Computed values

We ran PBEsol on the band of the Si-O stretch of OH bonded to Hf and Si (one mode per cell) at the reacting site after the step O-H* + HfCl4 → O-HfCl3* + HCl on α-quartz SiO₂(0001) (9.7 geminal silanols nm⁻²) (1.4 nm² cell) (remark: not checked against measurements; the product may have lower forms; less sure, as it couples to atoms that were held) and found that its infrared intensity per cell for polarization perpendicular to the surface is 46 km/mol. When the band of the rock of NH2 bonded to Si (mixed with the Si-N stretch of NH2 bonded to Si; one mode per cell) at the reacting site after the step N-MoCl4* + NH3 → N-MoCl3(NH2)* + HCl (earlier: MoCl5 binds at N-H and loses Cl as HCl; one surface proton had also moved) on β-Si₃N₄(0001) with surface densities of 6.0 nm⁻² for NH₂ and 6.0 nm⁻² for NH (1.5 nm² cell) is calculated with rev-vdW-DF2 (remark: not checked against measurements; the product may have lower forms), the infrared intensity per cell for polarization perpendicular to the surface is 14 km/mol. When the band of the O-H stretch of hydrogen-bonded OH bonded to Ga (one mode per cell) at the reacting site after the step O-H* + O-AlMe2* → (O)2AlMe* + CH4 (earlier: AlMe3 monomer binds at O-H and loses Me as CH4) on a-InGaZnO₄ surface at a coverage of 6.9 OH/nm² (1.2 nm² cell) is calculated with PBEsol (remark: not checked against measurements; one small patch, and a learned potential made the glass; another conformer than in r2SCAN+rVV10; the product may have lower forms), the infrared intensity per cell for polarization perpendicular to the surface is 0.2 km/mol. When the band of the Mo-O stretch of O bonded to C and three Mo (mixed with the skeletal bend at Mo bonded to 10 Mo and O; the lower in wavenumber of 2 such; one mode per cell) at the reacting site before the step OMe* + H* → MeOH (earlier: MeOH dissociates at a bond to H) on uncovered (110) face of molybdenum (1.1 nm² cell) is calculated with rev-vdW-DF2 (remark: not checked against measurements), the infrared intensity per cell for polarization perpendicular to the surface is 0.1 km/mol. When the band of the umbrella of GeH3 bonded to Ge (mixed with the umbrella of GeH3 bonded to Si; one mode per cell) at the reacting site after the step Ge2H6(g) → GeH3* + GeH3* (at the two atoms of one dimer (bare Si and bare Ge)) on Si(001)-2×1 with adsorbed H on all spectator sites (2.4 nm² cell) is calculated with rev-vdW-DF2 (remark: not checked against measurements; the product may have lower forms), the infrared intensity per cell for polarization perpendicular to the surface is 11 km/mol. When the band of the O-H stretch of weakly hydrogen-bonded OH bonded to two Al (2 modes per cell) at the reacting site before the step O-H* + (O)2MoF4* → (O)3MoF3* + HF (earlier: MoF6 binds at O-H and loses F as HF, then the grafted group loses F as HF to another O-H) on α-Al₂O₃(0001) (hydroxylated, bridging OH: 15.3 nm⁻²) (1.4 nm² cell) is calculated with PBEsol (remark: not checked against measurements), the infrared intensity per cell for polarization perpendicular to the surface is 40 km/mol. When the band of the symmetric C-H stretch of CH3 bonded to N (the lower in wavenumber of 2 such; 2 modes per cell) at the reacting site after the step SiMe2(NMe2)2 → SiMe2(NMe2)* + NMe2* on (1̄11)-oriented monoclinic HfO₂ with a bare surface (1.3 nm² cell) is calculated with rev-vdW-DF2 (remark: not checked against measurements; the product may have lower forms), the infrared intensity per cell for polarization perpendicular to the surface is 80 km/mol. When the band of the O-H stretch of OH bonded to Al (one mode per cell) on AlN(0001), with OH on three in four of the top Al atoms and H2O on the rest (1.0 nm² cell) is calculated with PBEsol (remark: not checked against measurements; the slab has an unscreened polarization field; rough, from few k-points), the infrared band strength per cell, summed over the two in-plane axes is 41 km/mol.